- Na2LiCrCl6 (space group R3): r2SCAN+U magnetisation 0.16 T
- CoPd$_{6}$Zn (space group P4/mmm): r²SCAN magnetisation 0.35 T, spin polarisation at Fermi level -38 %
- GdY$_{3}$(PO$_{4}$)$_{4}$ (space group Cm): r²SCAN magnetisation 0.28 T
- NiCrAsO6 (space group P42nm): r2SCAN+U magnetisation 0.42 T, spin polarisation at Fermi level 100 %
- K2CePaSe4 (space group P2/m): r2SCAN+rVV10 magnetisation 0.14 T, spin polarisation at Fermi level 96 %
- CuPuH$_{2}$Cl$_{8}$ (space group P$\bar{1}$): r2SCAN+rVV10 magnetisation 0.13 T
- KCuPuBr$_{5}$ (space group C2/c): r2SCAN+rVV10 magnetisation 0.22 T
- NiRh$_{3}$Pt (space group C2/m): r²SCAN magnetisation 0.34 T, spin polarisation at Fermi level -5 %
- BaAuPuTe$_{3}$ (space group Cmcm): r2SCAN+rVV10 magnetisation 0.30 T
- Ca$_{3}$Pu$_{2}$ZrN$_{6}$ (space group C2/m): r²SCAN magnetisation 0.54 T
- Na$_{4}$Sc$_{3}$VTe$_{8}$ (space group R$\bar{3}$m): r2SCAN+rVV10 magnetisation 0.053 T, spin polarisation at Fermi level 61 %
- CsCeSeF$_{2}$ (space group Cmcm): r2SCAN+rVV10 magnetisation 0.088 T, spin polarisation at Fermi level 97 %
- Hf$_{5}$CoZn$_{4}$ (space group P4/mmm): r²SCAN magnetisation 0.091 T, spin polarisation at Fermi level 46 %
- Ca$_{8}$In$_{2}$Sn (space group C2/m): r²SCAN magnetisation 0.046 T, spin polarisation at Fermi level 34 %
- Rb$_{10}$Au$_{4}$S (space group R$\bar{3}$m): r²SCAN magnetisation 0.043 T, spin polarisation at Fermi level -45 %
- Ca$_{8}$MgN$_{4}$ (space group I4/m): r²SCAN magnetisation 0.031 T, spin polarisation at Fermi level 16 %